Within GGA-PBEsol, polar orthorhombic ZrO$_{2}$ (No. 29) with Y on 12.5% of cation sites, filling adjacent cation planes perpendicular to the b axis one after another, and compensating vacancies on 3.12% of O sites (zero stress, Zr$_{28}$Y$_{4}$O$_{62}$ supercell, homogeneous polarization switching via the tetragonal phase) (remark: the polar phase is strongly distorted; includes an atom's hop to another site) is found to have a spontaneous polarization P$_{s}$ (half the switched charge along c) of 32.9 μC/cm².